Calculated properties

Ti2NbCo8Cu in #25, (001)-plane biaxial strain: +2%, cell clamped out of plane | r2SCAN | DOS near E_F (about ±0.4 eV): 1.358 states/eV per atom | strain energy: 14.63 meV/atom | ⟨σ_∥⟩ (tension positive): 9.594 GPa